GaAs, P at an interstitial site (P_{i}), q = -1 by r2SCAN -> nearest-neighbor P–As distance 2.25 Å, spring constant for stretching between phosphorus and the closest arsenic atom 11.3 eV/Å², nearest-neighbor P–Ga distance 2.27 Å, spring constant for stretching between phosphorus and the closest gallium atom 9.4 eV/Å², 2nd shortest P-Ga interatomic distance around P 2.30 Å, k_stretch(P–Ga) for the 2nd closest Ga atom to P 8.6 eV/Å²